DFT results

Calculations on Ga substituting for Ge (site 2 of 2) in SnGe3O8 (C2) (1 in 6) with PBEsol+D3(BJ) yield a net magnetic moment of the simulation cell (spin only) of 1 Bohr magnetons and a maximum local spin moment of 0.160 Bohr magnetons.
Calculations on S substituting for O (site 2 of 3) in Li2FeAlO4 (Pmn21) (1 in 16) with PBEsol+U yield a net magnetic moment of the simulation cell (spin only) of 20 Bohr magnetons and a maximum local spin moment of 4.090 Bohr magnetons.
Calculations on a neutral Cl-on-S antisite in Ba3InS4Cl (I4/mcm) (36-atom cell) with r2SCAN+D3(BJ) yield a net magnetic moment of the simulation cell (spin only) of 1 Bohr magnetons and a maximum local spin moment of 0.212 Bohr magnetons.
With PBEsol, we obtain for cadmium-site silver (Ag_Cd) (site 1 of 3) in Cd3Zn2S4Te (C2) (on 1 of 9 sublattice sites) (remark: doubtful) a net magnetic moment of the simulation cell (spin only) of 0.499 Bohr magnetons and a maximum local spin moment of 0.091 Bohr magnetons.